{"compound": "Sn4S5Se3", "space_group": "#6", "system": "Pm ordering, 46% unlike pairs", "method": "MACE-MPA-0+D3(BJ) (machine-learned potential)", "ΔE relative to the Pm ordered structure (50% unlike pairs) [meV per atom]": -0.408}
{"compound": "TaHfN", "space_group": "#31", "system": "Pmn21 ordering, 50% unlike pairs", "method": "optB88-vdW", "remark": "doubtful: it includes the strain energy of another functional's geometry", "ΔE relative to the Pm ordered structure (50% unlike pairs) [meV per atom]": -17.20}